Calculated properties

Crystal	Space group	Case	Theory	Remark	Energy difference ΔE with respect to the P-3m1 arrangement having 33% dissimilar-atom pairs [meV atom⁻¹]
Pb2GeSe3	P-3m1	P-3m1 order with 17% unlike pairs	GGA-PBEsol	-	1.366
Sc2AlN3	P-3m1	P-3m1 ordered phase, 17% dissimilar pairs	MACE-MPA-0 (machine-learned potential)	-	15.43
BaSr2O3	P-3m1	P-3m1 ordered phase, 17% dissimilar pairs	GGA-PBEsol	-	0.609
ZrTi2N3	P-3m1	P3m1 ordered phase, 17% dissimilar pairs	PET-OMat-S (machine-learned potential)	-	-1.153
ScInAlN3	P-3m1	P-3m1 ordered phase, 17% dissimilar pairs	PBE0	doubtful: it includes the strain energy of another functional's geometry	-5.188
BaCa2F6	P-3m1	P3m1 order with 17% unlike pairs	GGA-PBEsol	-	-3.909
Zr4Nb2C3N3	P-3m1	P-3m1 ordered phase, 17% dissimilar pairs	WC	doubtful: it includes the strain energy of another functional's geometry	9.799
In2AlP3	P-3m1	P3m1 order with 17% unlike pairs	PET-OMAD-S (machine-learned potential)	-	2.081
Ga3Te2S	P-3m1	P3m1 ordered phase, 17% dissimilar pairs	WC	doubtful: it includes the strain energy of another functional's geometry	-7.141